DFT results

* IrBiTe [P213]: r²SCAN volume 24 Å³/atom
* Zn₂PtPd₃ [P4/mmm]: r²SCAN volume 14 Å³/atom
* Cu2GeTe3 [Cm]: r²SCAN volume 27 Å³/atom
* MoCo4 [C2/m]: PBEsol volume 11 Å³/atom
* Z phase (CrTaN): r²SCAN volume 11 Å³/atom
* Cu₆Y₆TeSe₂ [P-62m]: PBEsol volume 21 Å³/atom
* AlInTeS₂ [Cm]: MACE-MPA-0+D3(BJ) (machine-learned potential) volume 25 Å³/atom
* GaIn₂Sb₃ [C2/m]: PET-OMAD-S (machine-learned potential) volume 26 Å³/atom
* Sc5GeSe2S3 [C2/m]: PBEsol volume 20 Å³/atom
* YLuO₄ [Cm]: r²SCAN+D3(BJ)-ATM volume 12 Å³/atom
* Ba2OsRhO6 [R-3]: MACE-MPA-0 (machine-learned potential) volume 14 Å³/atom
* BiY₂PS₂ [P-4m2]: HSE06 volume 22 Å³/atom